Calculated properties

Q: What does PBE give for the (010) surface of HfTi3N2 in Amm2 (3.5 Å film)?
A: The work function φ is 3.75 eV.

Task: estimate the PBE result for the HfZrCu (100) surface in I4mm, #107 (4.7 Å film).
Answer: work function φ 2.96 eV

Q: What does LDA give for the (11-20) surface of PbSi5 in P3m1 (6.0 Å film)?
A: The work function φ is 4.73 eV.

Q: What does PBE+D3(BJ) give for a freestanding sheet of NbWS₂Se₂ in Cm, #8 (1 layer) (remark: doubtful)?
A: The work function φ is 5.35 eV.